First-principles data

Compound, Space group, System, Method, Remark, Result
cubic Mo3Si, Pm-3n, germanium-for-molybdenum substitution (Ge_Mo), r2SCAN + defect scattering theory, not checked against measurements, residual resistivity in the dilute limit 16.5 μΩ cm per at.%
the gas-phase dissociative ionization e⁻ + BH2(SMe) → BH2 + SMe⁺ + 2 e⁻, -, -, B2GP-PLYP-D3(BJ)//ωB97X-D3(BJ), not checked against measurements, thermochemical threshold energy at 0 K 13.80 eV
ZrO2 (Pca2₁) doped with Ge at 6.25% of the cation sublattice, -, "(001) thin film under +2% epitaxial strain, equal biaxial, one Zr30Ge2O64 SQS supercell, single-domain, Cartesian 1 along the longest lattice vector of the polar cell, 3 along +P with fluorite as the zero of polarization", DFT-PBEsol, not checked against measurements, elastic constant C11 206 GPa; elastic constant C22 335 GPa; elastic constant C33 332 GPa; elastic constant C23 118 GPa; elastic constant C13 69 GPa; elastic constant C12 68 GPa
FeB-type YNi, Pnma, "structure optimized with r2SCAN, axes chosen so that a > c > b", LAK, -, mean Fermi velocity 3.97 ×10⁵ m/s
Si(100)-(2×1):Cl with Cl–Si–Si–Cl dimers, -, "O atom (in C3H6O; bonded to C, and to Si of the surface) of reacted acetone (inserted into a surface Si-Si bond), coverage 0.85 × 10¹⁴ cm⁻²", r2SCAN ΔSCF on r2SCAN+rVV10 geometries, other products may be lower, "core-level O 1s binding energy (from the vacuum level of the adsorbate-free surface, calibrated to one measured line) 537.11 eV"
CH2CHCH on Hf/N-terminated HfN(100), -, -, rev-vdW-DF2, -, shortest bond from adsorbate C to surface Hf 2.36 Å; longest C-H bond length within the adsorbate 1.11 Å; longest C-C bond length within the adsorbate 1.47 Å
zincblende Al0.67Sc0.33N with 8.33% La cation substitution, -, "no applied stress, one SQS realization with cell contents Al28Sc16La4N48", HSE06 on r2SCAN+rVV10 geometries, this method missed its lab check, computed band gap (counting any defect levels) 3.45 eV
Ru(CH2CHCHCH2)* + O* -> Ru(CH2CHCCH2)* + OH* on Ru (10-15), -, -, non-spin-polarized r2SCAN+rVV10//rev-vdW-DF2, the same calculation in rev-vdW-DF2 missed its lab check; these minima needn't be the lowest, forward barrier from the local minimum just before the transition state 1.197 eV; reverse barrier from the local minimum just after the transition state 0.758 eV
CH3C(CH)N* → CH3CN* + CH* on W(110), -, -, r2SCAN+rVV10//rev-vdW-DF2, not checked against measurements, reaction energy (each species adsorbed separately) -1.23 eV
Al vacancy on Al/Cu-terminated D513 Cu2Al3(11-20), -, non-reconstructed surface, DFT-r2SCAN, not checked against measurements; this ideal face wouldn't be stable in equilibrium, Vineyard attempt frequency (along [001]) 7.9 THz; magnitude of the saddle's imaginary frequency (along [001]) 2.3 THz
[Si(C4H4O5)(OH)3]− in water, -, "trigonal bipyramidal, singlet, ligand bound by 1 alcohol O and 1 carboxyl O, protonated at carboxyl O; ligand, in any protonation state: L-malate", ωB97M-V/SMD//B3LYP-D4 with no outer waters, -, Wiberg bond order from Si to the ligand's alcohol O 0.65; Wiberg bond order from Si to the ligand's carboxyl O 0.41; lowest Wiberg bond order from Si to hydroxide 0.61; highest Wiberg bond order from Si to hydroxide 0.69
SiBrI2* → SiI2* + Br* on the Si-terminated C54-TiSi2(111) surface, -, -, RPBE//rev-vdW-DF2, not checked against measurements, reaction energy (each species adsorbed separately) -0.10 eV
Co(CH2CCH2)(CO)3* → Co(CH2CCH2)(CO)2* + CO* on Co(0001), -, -, r2SCAN+rVV10//rev-vdW-DF2, this method puts whole depositions too far uphill; its magnetic state may differ from rev-vdW-DF2's, reaction energy (each species adsorbed separately) 0.06 eV
"InGaZnO4 (amorphous, low density, 4.75 g/cm³)", -, "O atom (bonded to 2 Ga and 1 Zn at 1.83 to 1.99 Å) (the lower in coupling of 2 such), undefected host, quenched structure no. 1", HSE06 on r2SCAN geometries, such values missed their lab check; a learned potential made the glass, quadrupole coupling C_Q of ¹⁷O 4.93 MHz
normal Zn-O bond near the interface of a-HfO2 on a-In3GaZn2O8, -, "0.9 Å into the amorphous HfO2 from interface 1, total charge 0, reaction: among the atoms of Zn-O + HF, a step that breaks O-H and Hf-O and forms Zn-O, O-Hf and O-H", DFT-HSE06, "one path at one site in one model; a more direct path may be much lower; more than one step, with one saddle converged; not checked against measurements", forward barrier 1.19 eV; reverse barrier 1.77 eV
β-Si3N4(0001) surface with 6.0 NH2 groups and 6.0 NH groups per nm², -, "etch step (*N)ZrF3 + HF(g) → *NH + ZrF4(g) (HF breaking the last Zr-N back bond; once the site has reacted with 2 HF; Zr in place of the reacting Si atom; the site also has a dative bond to *NH2), lateral cell size: 1.50 nm²", transition-state theory on rev-vdW-DF2//r2SCAN+rVV10, r2SCAN+rVV10 missed its lab check on barriers; the products lie above the transition state, "log10 of the rate of crossing the barrier in s⁻¹ (from the gas at 1 Torr, per free site, 250 °C) -0.3; log10 of the rate of crossing the barrier in s⁻¹ (from the gas at 1 Torr, per free site, 600 °C) 0.8"